Simulation summary

rev-vdW-DF2 run on CH2CNHCH(a) → CH2CNHC(a) + H(a) on the Ru(0001) facet finished: C-H distance in the transition state (breaking bond) = 1.46 Å, magnitude of the transition state's imaginary frequency (rigid slab) = 731 cm-1, net Bader charge on the adsorbate in the transition state = -0.78 e, zero-point correction to the forward barrier = -0.14 eV